Calculated properties

compound & case & functional & remark & result \\
\hline
H$_{2}$O* + O* → 2 OH* reaction on rhodium (111) predosed to 11.9 O per nm² & cell cross-section 1.01 nm^2 & RPBE//rev-vdW-DF2 & the layer rearranges into a higher form than its reference, and a lower one may exist & reaction barrier referenced to the separately adsorbed reactants 0.90 eV; E$_{a}$ of the reverse step, with the products adsorbed apart as the reference 0.10 eV; change in transition-state energy from the clean surface, with both energies relative to the gas 1.64 eV \\
reaction Ir(cod)(Cp)* + O* → Ir(cyclo[CCHCHCHCH])(cod)* + OH* on Ir(211) precovered with 7.7 O per nm² & 1.82 nm² cell, cod: 1,5-cyclooctadiene & rev-vdW-DF2 & this method missed its lab check on clean surfaces' barriers; the barrier may be too low, as DFT didn't follow the whole path & reaction barrier referenced to the separately adsorbed reactants 0.73 eV \\